Simulation summary

non-crystalline InGaZnO4, O atom (of a hydroxyl; neighbours Zn at 2.03 Å (which has 4 O), In at 2.19 Å (5 O), Zn at 2.42 Å (5 O); H at 0.977 Å; 0.98 Å from the defect) at interstitial H (charge +1; as a hydroxyl; nearest metals Ga at 2.3 Å, Zn at 2.5 Å, Zn at 2.5 Å, In at 2.6 Å and Zn at 2.7 Å) | LAK on r²SCAN geometries (remark: such values missed their lab check; a learned potential made the glass) | ¹⁷O NMR quadrupolar coupling parameter C_Q -5.85 MHz | EFG asymmetry parameter η 0.71